First-principles data

Calculations on EuSe$_{4}$Ta (C2/c) with PBEsol yield a mean first-shell distance at the Se site of 2.537 Å.
Calculations on CH$_{7}$P$_{7}$Se$_{4}$ (Pc) with r²SCAN+D3(BJ) yield a mean first-shell distance at the Se site of 2.091 Å.
With HSE06, we obtain for CdCsLaSe$_{3}$ (Cmcm) (remark: doubtful: the result may have an error that comes from the set-up or the analysis) a mean first-shell distance at the Se site of 2.803 Å.
Calculations on Mg8TiSi3Se16 (Pm) with r2SCAN yield a mean first-shell distance at the Se site of 2.490 Å.
Calculations on AuAsSe4 (C2/c) with HSE06 yield a mean first-shell distance at the Se site of 2.358 Å.
With HSE06, we obtain for C4H7BrINSe2 (Cc) a mean first-shell distance at the Se site of 1.896 Å.
Calculations on Cs$_{2}$HgSe$_{2}$ (C2/m) with PBEsol yield a mean first-shell distance at the Se site of 2.433 Å.
Calculations on C2H4N2Se2 (P21/c) with HSE06+D3 yield a mean first-shell distance at the Se site of 1.796 Å.
Calculations on RuSe$_{4}$ (C2/m) with r²SCAN+D3(BJ) yield a mean first-shell distance at the Se site of 2.425 Å.
Calculations on MgSe$_{16}$W$_{4}$Zn$_{3}$ (C2) with r2SCAN yield a mean first-shell distance at the Se site of 2.544 Å.
Calculations on Cu$_{2}$Se$_{5}$W (C2/m) with r2SCAN yield a mean first-shell distance at the Se site of 2.426 Å.
With HSE06, we obtain for Se$_{7}$Y$_{2}$Zr$_{2}$ (C2/m) a mean first-shell distance at the Se site of 2.751 Å.